Calculated properties

* monoclinic PdTeO3 in P21/m, 2D sheet, 2 monolayers: PBEsol ionisation energy 4.32 eV
* monoclinic ordered SrTe1.5Se1.5 in Cm: PET-OMat-S (machine-learned potential) bulk modulus B0 30 GPa
* rhombohedral Sc2SiS in R-3m, (11-20) surface, 5.5 Å thick film: PET-OMat-S (machine-learned potential) surface energy σ 1.31 J m-2
* TaNb3Ru4 in I4/mmm: r2SCAN average volume per atom 15.8 Å3/atom
* trigonal ordered Sn0.375Ge0.25Si0.375 in P3m1, neutral Ge_i, supercell of 32 atoms: HSE06 theoretical energy separation between the highest filled and lowest empty states 0.000 eV
* trigonal KNaTeBr6 in P312, (11-20) surface, 14.7 Å thick film: LDA ionisation energy 6.09 eV
* monoclinic SrTiF5 in C2/c, Pb_Ti, substituted fraction x = 1/4: r2SCAN+rVV10 total spin magnetic moment of the cell 2 Bohr magnetons, highest spin moment of any atom 0.741 Bohr magnetons
* monoclinic Zn3Al3AsP2S3 in Cm: PBEsol bulk modulus B0 78 GPa
* monoclinic ordered W0.4Mo0.6S1.8Se0.2 in Cm, 2D sheet, 2 monolayers: LDA effective mass of electrons 0.42 m_0
* tetragonal CaY2Ru in P4/mmm, (110) surface, 9.6 Å thick film: HSE06 workfunction 3.13 eV
* laitakarite (Bi4Se3) in R-3m, Cd_Bi (3-fold site), substituted fraction x = 1/16: vdW-DF-cx (remark: doubtful: it includes the strain energy of another functional's geometry) energy of substitution 1.01 eV
* triclinic MgTiO3 in P-1, (100) surface, 20.1 Å thick film: MACE-MPA-0 (machine-learned potential) surface energy σ 0.86 J m-2
* rhombohedral Mn3Fe4 in R3m, (11-20) surface, 4.9 Å thick film: r2SCAN (remark: not the ground state) workfunction 3.92 eV
* tetragonal BaCaMgAu2 in I-4m2, Ag_Mg, substituted fraction x = 1/5: HSE06 electronic DOS in a window of about ±0.4 eV centered on the Fermi energy 0.503 states/eV per atom
* GdPdAl, slab cut parallel to the (10-10) plane, approximately 12 Å thick, with Sc on the outermost Gd sites: HSE06 magnetic moment per atom 1.63 μB per atom
* tetragonal CrTi2ZrN4 in I4/mmm, neutral V_Zr, supercell of 32 atoms: HSE06 highest spin moment of any atom 2.982 Bohr magnetons
* CaSn2S3 in I4/mmm, (110) surface, 11.4 Å film: PBEsol surface energy σ 0.22 J m-2
* tetragonal TiNi5Cu2 in I4/mmm, (100) surface, 7.2 Å thick film: PBEsol workfunction 4.72 eV
* tetragonal Hf2TiCrN4 in I-4m2, (100) surface, 6.6 Å thick film: r2SCAN workfunction 2.64 eV
* Cs4AgI3 in Cmmm, Se substituting for I (site 2 of 2), 1 in 12: WC (remark: doubtful: it includes the strain energy of another functional's geometry) energy of substitution 2.62 eV
* Zn7S2Se5 in Cm, neutral Se vacancy (site 5 of 5), 42-atom cell, from the pure elements: r2SCAN formation enthalpy 3.86 eV
* tetragonal Al in I4/mmm, Mg_Al, substituted fraction x = 1/36: HSE06 (remark: doubtful: it includes the strain energy of another functional's geometry) energy of substitution 0.11 eV
* rhombohedral Pt2PdSi4 in R-3m, (10-11) surface, 9.9 Å thick film: HSE06 electronic DOS in a window of about ±0.2 eV centered on the Fermi energy 0.349 states/eV per atom
* rhombohedral IrRh4 in R-3m, (10-11) surface, 6.9 Å thick film: N12 workfunction 4.58 eV
* tetragonal TiTa4W5 in P4/mmm, (101) surface, 9.4 Å thick film: r2SCAN workfunction 3.95 eV
* NiSi2, (311) film, about 15 Å thick, with Ge for the outermost Si: HSE06 electronic DOS in a window of about ±0.2 eV centered on the Fermi energy 0.149 states/eV per atom
* Ge6Si3C in Cm: r2SCAN+SOC electronic DOS in a window of about ±0.4 eV centered on the Fermi energy 0.051 states/eV per atom
* hexagonal PuH3 in P63/mmc, C_H (9-fold site), x_C = 16.7%: PBEsol+SOC (remark: not the ground state) electronic DOS in a window of about ±0.4 eV centered on the Fermi energy 1.017 states/eV per atom, total spin magnetic moment of the cell 7.718 Bohr magnetons, highest spin moment of any atom 3.889 Bohr magnetons, largest absolute orbital contribution to an atom's magnetic moment 2.314 Bohr magnetons
* orthorhombic Sn6PbGeSi4 in C222: HSE06 (remark: doubtful: it includes the strain energy of another functional's geometry) formation energy referenced to the I-4m2 phases of Sn3GeSi2 and Sn3PbSi2 4.688 meV per atom
* Hg2AlGa3Se4 in Cm: LDA effective mass of electrons 0.28 m_0
* tetragonal SrCuPtGe2 in I-4m2, (100) surface, 6.4 Å thick film: HISS theoretical band gap 0.00 eV
* orthorhombic La4Ti2Zn2BiAs3O4 in Fmm2: PBEsol+DMFT largest long-lived d-shell local moment in the paramagnetic state 0.463 Bohr magnetons, highest instantaneous on-site magnetic moment of the d electrons 1.710 Bohr magnetons, quasiparticle mass enhancement 1/Z 1.320